Computed values

With r2SCAN on r2SCAN+rVV10 geometries, we obtain for one Ar atom in SiO₂ in a low-density amorphous state (remark: not checked against measurements; the glass is a bond-switching model) a solution energy at the lowest site (from the free gas, negative if bound, median over 5 cells) of -0.08 eV.

Calculations on Sn-doped Sr₂TiO₄ (Ruddlesden-Popper phase, 1 Ti replaced per 4 formula units) (P4/m symmetry, relaxed to zero stress, a ≤ b along the ideal RP parent axes) with PBEsol on r2SCAN+rVV10 geometries (remark: not checked against measurements) yield a mean Born effective charge of Ti along a of 6.58 e, a mean Born effective charge of Ti along b of 6.58 e, a mean Born effective charge of Ti along c of 5.18 e, a mean Born effective charge of O along a of -2.73 e, a mean Born effective charge of O along b of -2.73 e and a mean Born effective charge of O along c of -2.57 e.

Calculations on an O atom (bonded to 1 In, 1 Ga and 1 Zn; 2.50 Å from the defect) at an O vacancy (charge 0; the missing O was bonded to 2 In and 1 Ga; nearest metals Ga at 1.9 Å, In at 1.9 Å, In at 2.4 Å, Zn at 3.3 Å and Zn at 3.4 Å) in low-density amorphous InGaZnO₄ (4.75 g/cm³) with HSE06 on r2SCAN geometries (remark: such values missed their lab check; a learned potential made the glass; the structure isn't a minimum in HSE06) yield a quadrupole coupling C_Q of ¹⁷O of 5.08 MHz.

Calculations on the band of the O-H stretch of hydrogen-bonded OH bonded to two Hf (one mode per cell) at the reacting site before the step Mo(CO)6 → Mo(CO)5* + CO on hydroxylated monoclinic HfO₂(1̄11) slab carrying 2.3 bridging and 2.3 terminal OH groups per square nanometer (cell area 1.3 nm²) with r2SCAN+rVV10 (remark: such values missed their lab check in r2SCAN+rVV10; rough for a hydrogen-bonded group) yield an anharmonic wavenumber (Morse estimate) of 2813 cm-1.

With harmonic transition-state theory on r2SCAN+rVV10//rev-vdW-DF2, we obtain for the reaction CCO* → C2* + O* on Ru(10-15) (remark: the same calculation in rev-vdW-DF2 missed its lab check on barriers) a log10 of the forward rate constant in s⁻¹ (200 °C) of 0.5, a log10 of the forward rate constant in s⁻¹ (300 °C) of 2.7, a log10 of the forward rate constant in s⁻¹ (400 °C) of 4.3 and a log10 of the backward rate constant in s⁻¹ (300 °C, per site at unit coverages) of -6.9.

Calculations on the reaction O2* → 2 O* on Rh(111) precovered with 1.9 (Cp) per nm² (1.57 nm² cell) with harmonic transition-state theory on r2SCAN+rVV10//rev-vdW-DF2 (remark: the same calculation in rev-vdW-DF2 missed its lab check on clean surfaces' barriers; any barrier to entering the layer is left out; the slab's lower magnetic state isn't used) yield a log10 of the reaction probability per collision from the gas (300 °C, if the layer doesn't block it) of 0.0.

Calculations on the gas-phase DEA channel Ru(C₂H₄)(CO)₄ + e⁻ → Ru(C₂H₄)(CO)₃⁻ + CO with r2SCAN-D4//ωB97X-D3(BJ) (remark: not checked against measurements) yield a thermochemical threshold energy at 0 K of -0.25 eV.

With r2SCAN+rVV10, we obtain for the 8-cation-layer CeO₂(110) slab (fluorite, Fm-3m) in vacuum (4 HF(ads) per side per cell, cell area 42 Å²) (remark: not checked against measurements; sensitive to the arrangement of H) a magnitude of the difference between its faces' vacuum levels of 0.01 eV and a change in ionisation energy from the bare film (from the bulk band edge, mean of both faces) of 2.16 eV.

With rev-vdW-DF2//r2SCAN+rVV10, we obtain for AlCl₃ on the Ge(100)-(2×1):Cl surface, one Cl on every dimer atom (molecularly adsorbed at 0.78 per nm²) (remark: not checked against measurements) an adsorption energy (against half a free Al2Cl6 molecule) of -0.05 eV.

Calculations on diffusion of interstitial H in orthorhombic nickel monosilicide in Pnma ([100] direction, where diffusion is slowest, tunnelling not included) with r2SCAN+rVV10 + harmonic transition-state theory on rescaled r2SCAN geometries and vibrations (remark: not checked against measurements) yield a log10 of the diffusivity in m²/s (100 °C) of -12.5, a log10 of the diffusivity in m²/s (400 °C) of -9.5, a log10 of the diffusivity in m²/s (800 °C) of -8.2, an activation energy of diffusion (Arrhenius slope at 400 °C) of 0.49 eV and a log10 of the diffusion prefactor D0 in m²/s (400 °C) of -5.9.

Calculations on the reaction Mo(CO)* → Mo* + CO* on Si-terminated Mo3Si(110) with RPBE//rev-vdW-DF2 (remark: an earlier saddle may be higher) yield an activation barrier from the adsorbed reactant of 0.57 eV.

With harmonic transition-state theory on rev-vdW-DF2, we obtain for *SiClCH₃ → *SiCH₃ + *Cl over Co(0001) (remark: this method missed its lab check on barriers) a log10 of the forward rate constant in s⁻¹ (200 °C) of 11.8, a log10 of the forward rate constant in s⁻¹ (300 °C) of 11.9, a log10 of the forward rate constant in s⁻¹ (400 °C) of 12.0 and a log10 of the backward rate constant in s⁻¹ (300 °C, per site at unit coverages) of 7.2.

Calculations on a nearest-neighbor V_{Ga}–V_{As} pair in gallium monoarsenide (+1 charge state, S = 1/2, symmetry close to Cs) with HSE06 (remark: sensitive to the k-mesh) yield a net spin on all the As atoms of 0.87 electrons and a net spin on all the Ga atoms of 0.13 electrons.

Calculations on gaseous CdH⁻ (singlet, anion of: cadmium monohydride) with ωB97X-D3(BJ) yield a zero-point energy of 0.054 eV and a harmonic wavenumber of 870 cm-1.

Calculations on Si-for-Co substitution at the CSL interface of B20 CoSi(001) and TiN(111) (Ti-terminated) (antisite coverage of 1 per 1.15 nm², lattice matching 6:15 (surface cells), θ = 0°, ε(TiN) = 1.5%, -2.4%) with r²SCAN (remark: not checked against measurements; an idealized interface, with no sites tried inside the TiN; the host has moments that may be an artifact; the interface was relaxed in a higher electronic state; the conductor would break within itself first) yield a free-surface segregation energy from a substitutional site in bulk CoSi (negative if bound) (antisite atom on the TiN fracture surface) of -2.45 eV.

Calculations on polar o-ZrO₂ co-doped on the cation sublattice with Ca (3.12%) and Ta (6.25%) (unstressed, one Zr₂₉Ta₂CaO₆₄ SQS, +P to −P along the lowest unconstrained path located, 32 f.u. switched) with HSE06 on r2SCAN+rVV10 geometries yield a theoretical band gap (at the transition state) of 5.47 eV.